Simulation summary

Q: What does ωB97X-D3(BJ) give for the product complex of the gas-phase protolysis Ru(Me-amd)2(CO)2 + CH3OH → Ru(Me-amd)(CH3O)(CO)2 + HMe-amd (singlet; HMe-amd: N,N'-dimethylacetamidine, Me-amd: N,N'-dimethylacetamidinate)?
A: The d(H–N) for the bond formed by the reaction is 1.06 angstrom and the Mayer bond index of the H-N bond that the reaction creates is 0.83.

Q: What does HSE06 on r2SCAN geometries give for an O atom (bonded to 2 Ga and 1 Zn at 1.85 to 1.95 Å) in amorphous Ga-Zn mixed oxide with a molar Ga-to-Zn ratio of 5:1 (defect-free, quenched sample 8) (remark: such values missed their lab check; a learned potential made the glass; the sign means little, as η is near 1)?
A: The electric quadrupole coupling constant C_Q of the O-17 nucleus is -3.54 MHz.